Calculated properties

Q: What does PBEsol give for a (10-10) film of Be3N2 (about 7 Å thick, with Mg for the outermost Be)?
A: The average distance from each atom to its closest neighbor is 1.695 Å, the vertical height h between the lowest and highest atoms is 7.130 Å and the substituent–host nearest-neighbor distance in the film is 1.934 Å.

Task: estimate the PBEsol result for the (001) surface of Co2Ag2Cu3 [C2/m] (11.8 Å film).
Answer: average distance from each atom to its closest neighbor 2.454 Å, slab thickness between the outermost nuclei 10.80 Å and shortest interatomic distance d_min 2.277 Å

Task: estimate the r2SCAN result for the (11-20) Al2NiSr surface [R-3m, No. 166] (slab thickness = 10.4 Å).
Answer: average distance from each atom to its closest neighbor 2.626 Å, slab thickness between the outermost nuclei 9.148 Å and shortest interatomic distance d_min 2.337 Å

Task: estimate the PBEsol result for a (001) thin film of Ir2Mo (thickness ≈ 11 Å, indexed as {0001} in the underlying hexagonal cell, Co substituted for the outermost Ir).
Answer: average distance from each atom to its closest neighbor 2.569 Å, vertical height h between the lowest and highest atoms 8.460 Å and substituent–host nearest-neighbor distance in the film 2.496 Å

Q: What does HSE06 give for the (100) surface of RbAgO2 [C2/c] (9.8 Å film)?
A: The average distance from each atom to its closest neighbor is 2.197 Å, the slab thickness between the outermost nuclei is 8.923 Å and the shortest interatomic distance d_min is 1.976 Å.

Task: estimate the PBEsol result for the (001) AlFe2 surface [I4_1/amd, No. 141] (slab thickness = 11.2 Å).
Answer: average distance from each atom to its closest neighbor 2.484 Å, slab thickness between the outermost nuclei 9.216 Å and shortest interatomic distance d_min 2.447 Å

Q: What does r2SCAN give for the (10-11) Hf3Sc2N4 surface [P-3m1, No. 164] (slab thickness = 5.4 Å)?
A: The average distance from each atom to its closest neighbor is 2.097 Å, the slab thickness between the outermost nuclei is 4.466 Å and the shortest interatomic distance d_min is 2.003 Å.

Task: estimate the r2SCAN result for the (110) Mo2NbTa3 surface [P4/mmm, No. 123] (slab thickness = 4.5 Å).
Answer: average distance from each atom to its closest neighbor 2.635 Å, slab thickness between the outermost nuclei 2.158 Å and shortest interatomic distance d_min 2.601 Å

Q: What does r2SCAN give for the (100) surface of CaAg2GaS4 [I-42m] (10.2 Å film)?
A: The average distance from each atom to its closest neighbor is 2.391 Å, the slab thickness between the outermost nuclei is 9.395 Å and the shortest interatomic distance d_min is 2.263 Å.

Q: What does r2SCAN give for the (100) SnPtRhSc surface [I-4m2, No. 119] (slab thickness = 4.2 Å)?
A: The average distance from each atom to its closest neighbor is 2.524 Å, the slab thickness between the outermost nuclei is 2.585 Å and the shortest interatomic distance d_min is 2.364 Å.

Q: What does r2SCAN give for the (001) rutile vanadium dioxide surface [P4_2/mnm, No. 136] (slab thickness = 4.2 Å)?
A: The average distance from each atom to its closest neighbor is 1.795 Å, the slab thickness between the outermost nuclei is 2.768 Å and the shortest interatomic distance d_min is 1.781 Å.

Task: estimate the r2SCAN result for the (001) Al4FeLa surface [Pmma, No. 51] (slab thickness = 6.9 Å).
Answer: average distance from each atom to its closest neighbor 2.598 Å, slab thickness between the outermost nuclei 5.339 Å and shortest interatomic distance d_min 2.354 Å

Task: estimate the PBEsol result for a (110) thin film of Au8Sb (~13 Å thick, outermost Au replaced by Pd).
Answer: average distance from each atom to its closest neighbor 2.716 Å, vertical height h between the lowest and highest atoms 10.04 Å and substituent–host nearest-neighbor distance in the film 2.579 Å

Q: What does r2SCAN give for the (110) γ-copper(I) iodide surface [F-43m, No. 216] (slab thickness = 10.5 Å)?
A: The average distance from each atom to its closest neighbor is 2.553 Å, the slab thickness between the outermost nuclei is 8.817 Å and the shortest interatomic distance d_min is 2.524 Å.

Q: What does r2SCAN give for the (101) surface of Ca5Ag4Zn [P4/mmm] (3.6 Å film)?
A: The average distance from each atom to its closest neighbor is 2.898 Å, the slab thickness between the outermost nuclei is 3.470 Å and the shortest interatomic distance d_min is 2.567 Å.

Q: What does r2SCAN give for the (010) Al2PdPt2Zr3Mg surface [Amm2, No. 38] (slab thickness = 6.2 Å)?
A: The average distance from each atom to its closest neighbor is 2.670 Å, the slab thickness between the outermost nuclei is 4.745 Å and the shortest interatomic distance d_min is 2.590 Å.

Task: estimate the r2SCAN result for the (010) WRb2F4Cl2 surface [C2/m, No. 12] (slab thickness = 6.2 Å).
Answer: average distance from each atom to its closest neighbor 2.245 Å, slab thickness between the outermost nuclei 4.828 Å and shortest interatomic distance d_min 1.858 Å

Q: What does PBEsol give for the (001) surface of VO [P4/nmm] (17.9 Å film)?
A: The average distance from each atom to its closest neighbor is 1.998 Å, the slab thickness between the outermost nuclei is 16.58 Å and the shortest interatomic distance d_min is 1.961 Å.

Q: What does HSE06 give for the (100) surface plane of hashemite (barium chromate) (slab thickness = 13.5 Å)?
A: The average distance from each atom to its closest neighbor is 1.800 Å, the slab thickness between the outermost nuclei is 11.87 Å and the shortest interatomic distance d_min is 1.600 Å.

Q: What does PBEsol give for a (001) film of Mo2Pd3 (about 10 Å thick ({100} on the underlying cubic axes), with Ag for the outermost Pd)?
A: The average distance from each atom to its closest neighbor is 2.717 Å, the vertical height h between the lowest and highest atoms is 8.290 Å and the substituent–host nearest-neighbor distance in the film is 2.860 Å.

Task: estimate the r2SCAN result for the (10-10) Zr3Sc2N4 surface [P-3m1, No. 164] (slab thickness = 11.1 Å).
Answer: average distance from each atom to its closest neighbor 2.172 Å, slab thickness between the outermost nuclei 9.905 Å and shortest interatomic distance d_min 2.015 Å

Task: estimate the PBEsol result for a (010) thin film of NiIrO4 (~12 Å slab cut parallel to {110} of the tetragonal parent structure, with S occupying the outermost O sites).
Answer: average distance from each atom to its closest neighbor 1.924 Å, vertical height h between the lowest and highest atoms 12.95 Å and substituent–host nearest-neighbor distance in the film 2.247 Å

Task: estimate the HSE06 result for the (11-20) Mg5SrP4 surface [P-3m1, No. 164] (slab thickness = 4.2 Å).
Answer: average distance from each atom to its closest neighbor 2.552 Å, slab thickness between the outermost nuclei 2.218 Å and shortest interatomic distance d_min 2.474 Å

Q: What does r2SCAN give for the (110) ZnPdRhY surface [F-43m, No. 216] (slab thickness = 6.8 Å)?
A: The average distance from each atom to its closest neighbor is 2.713 Å, the slab thickness between the outermost nuclei is 4.912 Å and the shortest interatomic distance d_min is 2.629 Å.

Q: What does HSE06 give for the (11-20) surface of MgCd4Te5 [R3m] (9.2 Å film)?
A: The average distance from each atom to its closest neighbor is 2.777 Å, the slab thickness between the outermost nuclei is 7.430 Å and the shortest interatomic distance d_min is 2.739 Å.

Task: estimate the r2SCAN result for the (11-20) surface plane of iridium trioxide (IrO3) [R-3c, No. 167] (slab thickness = 7.2 Å).
Answer: average distance from each atom to its closest neighbor 1.827 Å, slab thickness between the outermost nuclei 7.796 Å and shortest interatomic distance d_min 1.721 Å

Task: estimate the r2SCAN result for the (010) surface of Y2Ni3B6 [Cmmm] (8.6 Å film).
Answer: average distance from each atom to its closest neighbor 1.953 Å, slab thickness between the outermost nuclei 7.895 Å and shortest interatomic distance d_min 1.648 Å

Task: estimate the HSE06 result for the (010) surface of GaAl2P2Sb [Cm] (6.0 Å film).
Answer: average distance from each atom to its closest neighbor 2.394 Å, slab thickness between the outermost nuclei 4.785 Å and shortest interatomic distance d_min 2.319 Å

Task: estimate the r2SCAN result for the (10-10) Zn3PtY3Si2 surface [P-62m, No. 189] (slab thickness = 5.9 Å).
Answer: average distance from each atom to its closest neighbor 2.700 Å, slab thickness between the outermost nuclei 4.844 Å and shortest interatomic distance d_min 2.569 Å

Q: What does PBEsol give for the (110) PtRhMnMg surface [F-43m, No. 216] (slab thickness = 4.3 Å)?
A: The average distance from each atom to its closest neighbor is 2.579 Å, the slab thickness between the outermost nuclei is 2.901 Å and the shortest interatomic distance d_min is 2.537 Å.

Q: What does PBEsol give for the (11-20) NiCoFeMn surface [P3m1, No. 156] (slab thickness = 4.9 Å) (remark: doubtful: the cells may differ in a second way, such as a distortion that only some of them made, so their differences needn't come from the stated change)?
A: The average distance from each atom to its closest neighbor is 2.334 Å and the slab thickness between the outermost nuclei is 4.303 Å.

Q: What does r2SCAN give for the (001) surface of Sc2W2C3 [C2/m] (10.3 Å film)?
A: The average distance from each atom to its closest neighbor is 2.085 Å, the slab thickness between the outermost nuclei is 8.464 Å and the shortest interatomic distance d_min is 1.919 Å.